First-principles data

Ga₅AlN₆ [P3m1, trigonal] by PET-OMAD-S+D3(BJ) (machine-learned potential) → formation energy -0.82 eV atom⁻¹
ReAlSn [P4/nmm, tetragonal] by AM05 (remark: doubtful: it includes the strain energy of another functional's geometry) → formation energy 0.00 eV atom⁻¹
Mg2Cd2S3Te [Cmmm] by PET-OMat-S (machine-learned potential) → formation energy -0.78 eV atom⁻¹
Mg2TeS [Cm] by SCAN+rVV10 → formation energy -1.28 eV atom⁻¹
Pd₂SiGeS₈ [P1̄, triclinic] by SCAN+rVV10 → formation energy -0.48 eV atom⁻¹
Cu₂ZnSiS₃Te [Cm, monoclinic] by PBEsol → formation energy -0.44 eV atom⁻¹
Sr₉Te₂Se [C2/m, monoclinic] by r2SCAN+SOC (remark: doubtful: it includes the strain energy of another functional's geometry) → formation energy -0.96 eV atom⁻¹
Ca₂CoPtN [P4/mmm, tetragonal] by optB88-vdW → formation energy -0.87 eV atom⁻¹